| compound | space group | system | theory | remark | result |
|---|---|---|---|---|---|
| monoclinic Na₂HSI | P2₁/m | chlorine atom occupying a sulfur lattice site, 1 in 8 | RS-DDH | - | calculated widest gap in the density of states around EF 3.809 eV; calculated E_gap (HOMO-LUMO) 3.809 eV; net spin magnetisation per cell 1 Bohr magnetons |
| AgGa6 | P4/mmm | Sn substituting for Ga (12-fold site), 1 in 24 | DFT (r2SCAN) | - | electronic density of states near the Fermi level (within about 0.4 eV) 0.354 states/eV per atom |
| orthorhombic RbKAlF₅ | Pmmm | strontium atom occupying a potassium lattice site, 1 in 4 | hybrid DFT (HSE06) | doubtful: it includes the strain energy of another functional's geometry | substitution energy 1.1 eV |
| IrIn | C2/m | (100) surface, 17.4 Å film | DFT (PBEsol) | doubtful: the cells may differ in a second way, such as a distortion that only some of them made, so their differences needn't come from the stated change | electronic density of states near the Fermi level (within about 0.2 eV) 0.766 states/eV per atom |
| (110)-oriented orthorhombic BaZrF₆ surface | Cmme | 9.5 Å film | HSE03 | - | calculated bandgap energy 8.3 eV |
| triclinic Fe₃Nb₃SO₁₁ | P1 | close pair | hybrid DFT (HSE06) | not the ground state | calculated widest gap in the density of states around EF 0.789 eV; calculated E_gap (HOMO-LUMO) 0.563 eV; net spin magnetisation per cell 28 Bohr magnetons; maximum atom-resolved spin moment 4.074 Bohr magnetons |
| orthorhombic AuAsS | Pca2₁ | - | SevenNet-l3i5 (machine-learned potential) | doubtful: it includes the strain energy of another functional's geometry | E_form 0.0 eV atom⁻¹ |
| MgScRhPd | F-43m | (110) surface, 6.7 Å film | r²SCAN+SOC | - | E_surf 1.5 J m⁻² |
| tetragonal Mg₄Au₃Ga | P4/mmm | - | r²SCAN+SOC | doubtful: it includes the strain energy of another functional's geometry | E_form -0.5 eV atom⁻¹ |
| (100)-oriented orthorhombic Ca₂CdSb₂ surface | Pnma | 10.7 Å film | DFT (r2SCAN) | - | ionisation energy 3.3 eV |
| Ta2RuPt | I4/mmm | (100) surface, 6.1 Å film | DFT (r2SCAN) | - | WF 4.7 eV |
| (010)-oriented monoclinic GaAl₄P₂Sb₃ surface | Cm | 6.2 Å film | DFT (PBEsol) | - | electron affinity χ 5.1 eV |
| HgSbAs | P3m1 | (11-20) surface, 4.0 Å film | r²SCAN+SOC | - | ionisation energy 4.7 eV |
| cubic Rh₂NiGe | Fm3̄m | - | DFT (r2SCAN) | - | electronic density of states near the Fermi level (within about 0.4 eV) 0.881 states/eV per atom; electron spin polarization in an energy window around EF -65.75 %; maximum atom-resolved spin moment 0.833 Bohr magnetons |
| monoclinic MnPtSe₄ | C2/m | sheet, 1 layer | PBEsol+DMFT | not the ground state | highest long-lived on-site d-electron moment in the paramagnetic (PM) phase 3.397 Bohr magnetons; largest instantaneous d-shell magnetic moment 3.603 Bohr magnetons |
| tetragonal MgMnSe₂ | P4̄m2 | - | WC | - | maximum atom-resolved spin moment 4.225 Bohr magnetons |
| tetragonal LuAg₂O₄ | I4₁/a | - | SevenNet-0 (machine-learned potential) | - | E_form -1.4 eV atom⁻¹ |
| CaMgS2O8 | P-3m1 | - | DFT (r2SCAN) | - | electron band mass 0.71 mₑ |
| (010)-oriented monoclinic Ba₂CaTaO₆ surface | C2/m | 8.9 Å film | hybrid DFT (HSE06) | - | electronic density of states near the Fermi level (within about 0.2 eV) 0.510 states/eV per atom |
| 211 MAX phase Ti₂AlC | - | molybdenum atom occupying a titanium lattice site, 1 in 16 | DFT (r2SCAN) | - | electronic density of states near the Fermi level (within about 0.4 eV) 0.380 states/eV per atom |
| tetragonal LaSc₂Al₂ | P4/mbm | - | DFT (r2SCAN) | - | average volume per atom 23 A^3/atom |
| (112̄0)-oriented rhombohedral Ga₃AlP₂Sb₂ surface | R3m | 10.2 Å film | DFT (PBEsol) | - | ionisation energy 4.8 eV |
| tetragonal PtPd₄Cu₄ | I4/mmm | neutral copper vacancy, 27-atom cell | hybrid DFT (HSE06) | - | electronic density of states near the Fermi level (within about 0.4 eV) 0.487 states/eV per atom |
| Y2IrSi | C2 | Ag substituting for Ir, 1 in 7 | r²SCAN+SOC | - | electronic density of states near the Fermi level (within about 0.4 eV) 0.706 states/eV per atom |
| cubic CuCoCr₄S₈ | F4̄3m | neutral copper interstitial, 28-atom cell, from the pure elements | DFT (r2SCAN) | - | formation energy 0.6 eV |
| CuHg2InSe4 | Cm | (010) surface, 6.3 Å film | hybrid DFT (HSE06) | - | calculated minimum vertical band gap 1.563 eV |
| LuCuO2 | R-3m | (11-20) surface, 5.1 Å film | r²SCAN+rVV10 | - | calculated minimum vertical band gap 2.032 eV |
| BeZn3Se4 | P-43m | - | DFT (r2SCAN) | - | longitudinal sound speed in the polycrystalline material 4.753 km/s; transverse sound velocity vt of the polycrystalline aggregate 2.615 km/s; Debye temperature from elastic wave velocities 313.3 K |
| Sn2Ge2STe3 | Pm | neutral Te vacancy (next to 1 Ge and 2 Sn), 32-atom cell, from the pure elements | DFT (LDA) | doubtful: it includes the strain energy of another functional's geometry | formation energy 1.9 eV |
| (010)-oriented monoclinic In₂GaAlSe₆ surface | C2/c | 8.2 Å film | HLE16 | - | electron affinity χ 6.0 eV |
| orthorhombic HfFe₆Ga₆ | Immm | neutral iron vacancy (site 2 of 2), 26-atom cell, from the pure elements | DFT (r2SCAN) | - | formation energy 1.8 eV |
| Cs3SO4F | P-43m | Se substituting for F, 1 in 4 | mBEEF | - | net spin magnetisation per cell 1 Bohr magnetons |